Formula & System & Theory & Remark & Result \\
\hline
underdense amorphous InGaZnO4 of density 5.53 g/cm³ & O atom (neighbours Ga at 1.85 Å (which has 4 O), Zn at 2.04 Å (3 O), Zn at 2.05 Å (5 O), In at 2.14 Å (5 O)), undefected host, quenched structure no. 3 & r2SCAN ΔSCF & not checked against measurements; a learned potential made the glass & core-level O 1s binding-energy shift (relative to its element's mean in the defect-free film) 0.61 eV \\
a-Al2O3 on monolayer MoS2 & O atom (bonded to 1 S at 1.53 Å and 1 Al at 1.87 Å with an angle of 149°; 0.0 Å from the defect's centre; 0.2 Å into the amorphous Al2O3 from the interface) at an O dangling bond (backed by one Al) (charge +1; 0.2 Å into the amorphous Al2O3 from the interface) in a stack & PBEsol ΔSCF on HSE06+D3(BJ) geometries & atoms' shifts narrowly missed their lab check; one small model of the interface; atoms move off their sites & core-level O 1s binding-energy shift (relative to the mean line inside the amorphous Al2O3 without the defect) 1.51 eV; initial-state part of the O 1s shift (relative to the mean line inside the amorphous Al2O3 without the defect) 2.74 eV; final-state (screening) part of the O 1s shift (relative to the mean line inside the amorphous Al2O3 without the defect) -1.23 eV \\
amorphous In-Ga oxide (In:Ga = 3:1) & O atom (of a hydroxyl; neighbours In at 2.15 Å (which has 6 O), In at 2.27 Å (5 O); H at 0.967 Å; 0.97 Å from the defect) at interstitial H (charge -1; as a hydroxyl; nearest metals In at 2.5 Å, In at 2.7 Å, In at 2.7 Å, In at 2.7 Å and In at 2.8 Å) & LAK ΔSCF on r2SCAN geometries & a learned potential made the glass; it may ionize in a larger cell; metals trap two of the electrons, and in HSE06 such forms are almost never as stable as charge +1; without the cell's charged background, about 0.2 eV higher per unit of positive charge & core-level O 1s binding-energy shift (relative to its element's mean in the defect-free film) 0.67 eV \\
amorphous In-Ga-Zn-O (In:Ga:Zn = 4:2:3) & O atom (neighbours Zn at 2.00 Å (which has 5 O), In at 2.10 Å (5 O), In at 2.23 Å (5 O), In at 2.26 Å (6 O); 2.58 Å from the defect) at an O vacancy holding two H (charge 0; as two H on metals; the missing O was bonded to 3 In; nearest metals In at 2.0 Å, In at 2.2 Å, In at 2.3 Å, Ga at 3.0 Å and Zn at 3.1 Å) & LAK ΔSCF on r2SCAN geometries & not checked against measurements; a learned potential made the glass & core-level O 1s binding-energy shift (relative to its element's mean in the defect-free film) -0.63 eV \\